YbEu2SbO6 (P2_1/c, #14) was studied in r²SCAN, where its heat of formation equals -2.87 eV per atom.
NbGaCa4O8 (P2_1/c, #14) was studied in r²SCAN, where its heat of formation equals -3.03 eV per atom.
Within r²SCAN+U, Ni2NaRb2F7 (I4/mmm, #139) is found to have a heat of formation of -2.66 eV per atom.
Al3Rh2NiZrHf2 (Amm2, #38) was studied in r²SCAN, where its heat of formation equals -0.84 eV per atom.